With ωB97M-V//ωB97X-D3(BJ), we obtain for the gas-phase dissociative electron attachment e⁻ + Ge(NMe2)2 → Ge(NMe2)⁻ + NMe2 (remark: not checked against measurements; a ground state's spin is unsure) a thermochemical reaction threshold ΔE(0 K) of 2.61 eV. Calculations on formation of the CO⁺ fragment ion via e⁻ + Co(CO) → Co + CO⁺ + 2e⁻ in the gas phase with r2SCAN-D4//ωB97X-D3(BJ) (remark: not checked against measurements) yield a thermochemical reaction threshold ΔE(0 K) of 15.43 eV. With ωB97M-V//ωB97X-D3(BJ), we obtain for gas-phase dissociative attachment (e + CF$_{3}$CH$_{2}$CHF$_{2}$ → CHF$_{2}$⁻ + CF$_{3}$CH$_{2}$) (parent molecule: 1,1,1,3,3-pentafluoropropane) (remark: not checked against measurements) a thermochemical reaction threshold ΔE(0 K) of 3.32 eV. Calculations on the gas-phase dissociative ionization e⁻ + MoO2Cl2(AsH3) → MoO2Cl(AsH3) + Cl⁺ + 2 e⁻ with r2SCAN-D4//ωB97X-D3(BJ) (remark: not checked against measurements) yield a thermochemical reaction threshold ΔE(0 K) of 16.64 eV. With B2GP-PLYP-D3(BJ)//ωB97X-D3(BJ), we obtain for the gas-phase dissociative ionization e⁻ + RhCp(OH2) → Rh(OH2) + Cp⁺ + 2 e⁻ (remark: not checked against measurements; a ground state's spin is unsure) a thermochemical reaction threshold ΔE(0 K) of 11.67 eV. Calculations on the gas-phase ion-pair formation e⁻ + SnMe3(OH) → SnMe2(OH)⁺ + CH3⁻ + e⁻ with PBE0-D3(BJ)//ωB97X-D3(BJ) (remark: not checked against measurements) yield a thermochemical reaction threshold ΔE(0 K) of 9.51 eV. With CCSD(T)//ωB97X-D3(BJ), we obtain for the gas-phase dissociative electron attachment e⁻ + SeCl(NEtMe) → Se(NEtMe)⁻ + Cl (remark: not checked against measurements) a thermochemical reaction threshold ΔE(0 K) of 1.01 eV. Calculations on the F-loss channel forming Ir(NH$_{2}$)⁻ in DEA to gaseous IrF(NH$_{2}$) with PBE0-D3(BJ)//ωB97X-D3(BJ) (remark: not checked against measurements; a ground state's spin is unsure) yield a thermochemical reaction threshold ΔE(0 K) of 3.72 eV.